First-principles data

1. Sr2ZnO2Cl2 (I4/mmm): r²SCAN+rVV10 ⟨m*⟩(heavier carrier)/⟨m*⟩(lighter carrier) 1.69
2. ScSr$_2$O$_3$Cl (P4/nmm, #129): r²SCAN+rVV10 ⟨m*⟩(heavier carrier)/⟨m*⟩(lighter carrier) 2.92
3. ZnSr$_2$O$_2$Br$_2$ (I4/mmm, #139): r²SCAN+rVV10 ⟨m*⟩(heavier carrier)/⟨m*⟩(lighter carrier) 1.89
4. dolomite-type BaTiB$_2$O$_6$ (R-3, #148): DFT-r2SCAN ⟨m*⟩(heavier carrier)/⟨m*⟩(lighter carrier) 1.09
5. CaTeO$_3$ (Pnma, #62): derived from a calculation of effective masses (r²SCAN on HSE06's structure, without spin-orbit coupling) ⟨m*⟩(heavier carrier)/⟨m*⟩(lighter carrier) 1.03